Computed values

According to DFT (r2SCAN), Sm2LuV3O12 (I41/a) (remark: 4f moments left out) has a magnetization M of 0.0 μB per atom. According to DFT (PBEsol), ReMoTa2 (Fm-3m) has a magnetization M of 0.0 μB per atom. At the DFT (r2SCAN) level, Ga2ZnSiN4 (I-42m) shows a magnetization M of 0.0 μB per atom. At the DFT (r2SCAN) level, Pd4Sr2P3 (I-4m2) shows a magnetization M of 0.0 μB per atom. According to r2SCAN+rVV10, GaInS3 (P3m1) has a magnetization M of 0.0 μB per atom. At the DFT (PBEsol) level, Y2MgPd2 (P4/mbm) shows a magnetization M of 0.0 μB per atom. According to DFT (r2SCAN), CuPdLiGe (F-43m) has a magnetization M of 0.0 μB per atom. According to r2SCAN+rVV10, Sn3Sr2Li (Cmcm) has a magnetization M of 0.0 μB per atom.